Formula	Space group	Theory	Mean atomic volume [Å³/atom]
CuZn4Te4O12Cl2	P-1	r²SCAN+U	16.3
NpSrO4	C2/m	DFT (r2SCAN)	13.8